{"formula": "Pd6LaGe4", "sg": "P-6m2, no. 187", "xc": "DFT (r2SCAN)", "field gradient Vzz (La) [×10²¹ V/m²]": -4.54, "field gradient's asymmetry (La)": 0.00, "quadrupole coupling size (La) [MHz]": 22.6, "highest NQR line (La) [MHz]": 4.84}
{"formula": "Pt2Pd5Ni5", "sg": "C2/m, no. 12", "xc": "DFT (r2SCAN)", "states at Fermi level with spin-orbit coupling [per eV per atom]": 1.07}